## Si vacancy near the interface of SiO2 on 4H-SiC(11-20), 3.8 Å into the 4H-SiC from interface 2, at a site bonded to 4 C
r2SCAN meta-GGA results
remark: one site in one model; one charge is only metastable; the same calculation in HSE06 missed its lab check
ε(-3/-4) − E_VBM, 4H-SiC: 2.98 eV